| crystal | space group | system | functional | remark | result |
|---|---|---|---|---|---|
| perfect crystal of fcc Cu | - | loaded normal to the (114) plane at 0 K, laterally constrained and unsheared, in its minimal cell (no slip allowed) | DFT-PBEsol | not checked against measurements | ideal tensile strength (ITS, max. normal stress) 24.9 GPa |
| W (wolfram) | Im-3m, #229 | ordered alloy formed by replacing 1 out of every 16 W atoms with Au, W<sub>15</sub>Au cell in Pm-3m, no net charge, uniaxial-stress tension in [100], other stress components zero | DFT-PBEsol | not checked against measurements; the functionals may not fail in the same way; earlier instabilities weren't tested | ideal tensile strength (first maximum of the true stress) 19.9 GPa; engineering tensile strain at peak stress 10 %; relative change in theoretical tensile strength σ<sub>th</sub> vs. the pure host -33.4 % |
| GaN (gallium mononitride) | P6<sub>3</sub>mc, #186 | ordered alloy formed by replacing 1 out of every 8 Ga atoms with Si, wurtzite, charge-neutral Ga<sub>7</sub>SiN<sub>8</sub> supercell, space group P3m1, uniaxial tension along [0001], other stress components relaxed | DFT-r2SCAN | not checked against measurements; earlier instabilities weren't tested | ideal tensile strength (first maximum of the true stress) 23.9 GPa; engineering tensile strain at peak stress 12.5 %; relative change in theoretical tensile strength σ<sub>th</sub> vs. the pure host -31.0 % |
| TiN (titanium(III) nitride) | Fm-3m, #225 | ordered alloy formed by replacing 1 out of every 8 Ti atoms with Ir, neutral Ti7IrN8 cell of symmetry Fm-3m, in tension along [100], other stresses relaxed | DFT-r2SCAN | not checked against measurements; earlier instabilities weren't tested; the pure host has one before its peak | ideal tensile strength (first maximum of the true stress) 24.8 GPa; engineering tensile strain at peak stress 22.5 %; relative change in theoretical tensile strength σ<sub>th</sub> vs. the pure host -27.0 % |